DFT results

fifth transition state in the aqueous cleavage of the Hf-O bond of Hf(OH)3-OZr(OH)3 (a cluster model of doped or mixed HfO2) by H3PO4, 3 further explicit waters, etchant at 1 mol/L, a path on which the metal first binds the new group; at this point: Hf-O breaks | ωB97M-V/SMD//B3LYP-D4 | Wiberg index of the scissile Hf–O bond to the leaving group 0.07 | central Hf atomic charge (IAO) 1.80 e | net atomic charge of the leaving O from IAO population analysis -0.71 e